Relaxed structures from a DFT study of Cd at the (11-21)[1-100] symmetric tilt grain boundary in hcp Ti

They can include metastable forms and reference structures, such as a clean host or a free molecule. Learned potentials proposed many of the starting structures, and made any amorphous part.

A slab (Ti108, net moment 7.5 μB), relaxed in r2SCAN with the first 18 atoms held:
108
Lattice="7.6272 4.865 0 -7.6272 4.865 0 0 0 37.01" pbc="T T F"
Ti -0.97 3.308 15.317
Ti 4.115 3.308 15.317
Ti 1.572 8.173 15.317
Ti -0.056 0.52 16.17
Ti -2.598 5.385 16.17
Ti 2.486 5.385 16.17
Ti -3.851 2.805 16.9
Ti 1.233 2.805 16.9
Ti -1.309 7.67 16.9
Ti -5.126 5.236 17.321
Ti -0.042 5.236 17.321
Ti 5.043 5.236 17.321
Ti -1.321 2.948 18.048
Ti 3.763 2.948 18.048
Ti 1.221 7.813 18.048
Ti 0.301 0.866 18.909
Ti -2.242 5.731 18.909
Ti 2.843 5.731 18.909
Ti -2.888 4.082 6.49
Ti 2.196 4.082 6.49
Ti -0.346 8.948 6.49
Ti 1.714 1.145 7.073
Ti -0.829 6.01 7.073
Ti 4.256 6.01 7.073
Ti -0.219 3.353 7.69
Ti 4.866 3.353 7.69
Ti 2.324 8.218 7.69
Ti -1.12 0.781 8.477
Ti -3.662 5.646 8.477
Ti 1.423 5.646 8.477
Ti -2.783 3.006 9.03
Ti 2.302 3.006 9.03
Ti -0.24 7.871 9.03
Ti -6.156 5.227 9.728
Ti -1.071 5.227 9.728
Ti 4.014 5.227 9.728
Ti -0.262 2.584 10.489
Ti -2.805 7.449 10.489
Ti 2.28 7.449 10.489
Ti -3.568 4.724 11.185
Ti 1.517 4.723 11.185
Ti 6.602 4.723 11.185
Ti -2.747 2.06 11.897
Ti 2.338 2.06 11.897
Ti -0.204 6.925 11.897
Ti -6.182 4.305 12.621
Ti -1.098 4.305 12.621
Ti 3.987 4.305 12.621
Ti -0.183 1.674 13.227
Ti -2.725 6.539 13.227
Ti 2.36 6.54 13.227
Ti -3.658 3.957 13.955
Ti 1.427 3.957 13.955
Ti -1.115 8.822 13.955
Ti -5.391 6.151 14.678
Ti -0.306 6.15 14.677
Ti 4.778 6.15 14.677
Ti -4.123 3.714 19.541
Ti 0.962 3.714 19.541
Ti -1.581 8.58 19.541
Ti -2.388 1.53 20.259
Ti -4.931 6.395 20.26
Ti 0.154 6.395 20.259
Ti -1.439 4.102 21.009
Ti 3.646 4.102 21.009
Ti 1.103 8.967 21.009
Ti 0.19 1.873 21.599
Ti -2.352 6.738 21.599
Ti 2.733 6.738 21.598
Ti -4.004 4.512 22.296
Ti 1.081 4.512 22.296
Ti 6.166 4.512 22.296
Ti -2.32 2.292 23.062
Ti 2.765 2.292 23.061
Ti 0.223 7.157 23.062
Ti -6.617 5 23.739
Ti -1.532 5 23.74
Ti 3.553 5 23.74
Ti 0.186 2.799 24.42
Ti -2.356 7.664 24.42
Ti 2.728 7.664 24.42
Ti -4.02 5.409 25.175
Ti 1.065 5.409 25.177
Ti 6.15 5.41 25.175
Ti -2.309 3.204 25.82
Ti 2.776 3.203 25.819
Ti 0.235 8.067 25.82
Ti 1.042 1.021 26.511
Ti -1.5 5.887 26.513
Ti 3.585 5.887 26.511
Ti -4.879 3.656 27.302
Ti 0.206 3.654 27.303
Ti 5.291 3.657 27.298
Ti -1.527 1.456 27.986
Ti -4.067 6.32 27.986
Ti 1.018 6.32 27.99
Ti -2.387 4.111 28.543
Ti 2.699 4.107 28.539
Ti 0.154 8.976 28.541
Ti 1.059 1.808 29.343
Ti -1.486 6.677 29.34
Ti 3.601 6.672 29.342
Ti 5.528 4.468 29.95
Ti -4.641 4.468 29.951
Ti 0.447 4.467 29.95
Ti -1.601 2.536 30.523
Ti 3.471 2.532 30.526
Ti 0.923 7.42 30.525

A slab (CdTi108, net moment 5.9 μB), relaxed in r2SCAN with the first 18 atoms held:
109
Lattice="7.6272 4.865 0 -7.6272 4.865 0 0 0 37.01" pbc="T T F"
Ti -0.97 3.308 15.317
Ti 4.115 3.308 15.317
Ti 1.572 8.173 15.317
Ti -0.056 0.52 16.17
Ti -2.598 5.385 16.17
Ti 2.486 5.385 16.17
Ti -3.851 2.805 16.9
Ti 1.233 2.805 16.9
Ti -1.309 7.67 16.9
Ti -5.126 5.236 17.321
Ti -0.042 5.236 17.321
Ti 5.043 5.236 17.321
Ti -1.321 2.948 18.048
Ti 3.763 2.948 18.048
Ti 1.221 7.813 18.048
Ti 0.301 0.866 18.909
Ti -2.242 5.731 18.909
Ti 2.843 5.731 18.909
Ti -2.887 4.081 6.49
Ti 2.198 4.081 6.49
Ti -0.345 8.946 6.49
Ti 1.715 1.143 7.073
Ti -0.827 6.008 7.073
Ti 4.258 6.009 7.073
Ti -0.217 3.352 7.69
Ti 4.868 3.352 7.691
Ti 2.326 8.217 7.691
Ti -1.118 0.78 8.477
Ti -3.661 5.645 8.477
Ti 1.424 5.645 8.477
Ti -2.781 3.005 9.03
Ti 2.304 3.005 9.03
Ti -0.239 7.87 9.03
Ti -6.155 5.227 9.728
Ti -1.07 5.227 9.728
Ti 4.014 5.227 9.728
Ti -0.261 2.583 10.489
Ti -2.804 7.448 10.489
Ti 2.281 7.448 10.489
Ti -3.568 4.723 11.185
Ti 1.517 4.723 11.185
Ti 6.602 4.723 11.185
Ti -2.746 2.059 11.897
Ti 2.339 2.059 11.897
Ti -0.204 6.924 11.897
Ti -6.182 4.305 12.621
Ti -1.097 4.305 12.621
Ti 3.988 4.305 12.621
Ti -0.182 1.674 13.227
Ti -2.725 6.539 13.227
Ti 2.36 6.539 13.227
Ti -3.658 3.957 13.955
Ti 1.427 3.957 13.955
Ti -1.115 8.822 13.955
Ti -5.391 6.15 14.678
Ti -0.306 6.15 14.677
Ti 4.779 6.15 14.678
Ti -4.117 3.712 19.537
Ti 0.966 3.711 19.535
Ti -1.577 8.576 19.536
Ti -2.385 1.528 20.261
Ti -4.928 6.392 20.264
Ti 0.157 6.392 20.258
Ti -1.432 4.096 21.006
Ti 3.653 4.096 21.006
Ti 1.11 8.96 21
Ti 0.199 1.873 21.598
Ti -2.34 6.737 21.601
Ti 2.742 6.74 21.602
Ti -3.989 4.51 22.292
Ti 1.094 4.511 22.282
Ti 6.178 4.509 22.287
Ti -2.312 2.29 23.073
Ti 2.778 2.29 23.078
Ti 0.234 7.154 23.072
Ti -6.599 4.993 23.715
Ti -1.514 4.994 23.735
Ti 3.564 4.993 23.731
Ti 0.208 2.797 24.412
Ti -2.342 7.664 24.422
Ti 2.74 7.669 24.427
Ti -3.987 5.389 25.182
Ti 1.098 5.395 25.166
Ti 6.182 5.401 25.163
Ti -2.278 3.205 25.834
Ti 2.815 3.186 25.842
Ti 0.276 8.072 25.821
Ti 1.087 1 26.47
Ti -1.461 5.901 26.486
Ti 3.624 5.891 26.468
Ti 0.238 3.64 27.28
Ti 5.335 3.664 27.322
Ti -4.857 3.649 27.401
Ti -1.475 1.432 27.938
Ti 1.007 6.29 27.95
Ti -3.966 6.322 27.994
Ti -2.28 4.095 28.541
Ti 2.74 4.134 28.543
Ti 0.189 8.965 28.571
Ti 1.201 1.829 29.235
Ti 3.722 6.658 29.311
Ti -1.447 6.649 29.373
Ti 0.497 4.425 29.987
Ti 5.515 4.482 30.016
Ti -4.464 4.52 30.065
Ti 1.183 7.336 30.447
Ti -1.485 2.391 30.529
Ti 3.402 2.511 30.561
Cd 0.512 0.34 31.442
